crystal, space group, case, method, result
ordered Ga₀.₇₅Al₀.₂₅P₀.₅As₀.₅, "Cmm2, orthorhombic", "Ge_P, 1/8 substitution", hybrid DFT (HSE06), calculated maximum bandgap in the neighbourhood of the Fermi energy 1.612 eV; calculated energy of the lowest unoccupied state relative to the highest occupied state 0.000 eV
Ni₄Sr₄Sb₃AsN₂, "P1, triclinic", -, MACE-MPA-0 (machine-learned potential), bulk modulus K 47 GPa